DFT results

Crystal & Space group & System & Functional & Computed band gap [eV] \\
\hline
MnNi3Ga2 & P-3m1 & +0.75% biaxial strain in the (0001) plane & LDA & 0.00 \\
orthorhombic Mg5Y & Cmmm & [001]–[100] shear strain: +3.6% & MS-PBEl & 0.00 \\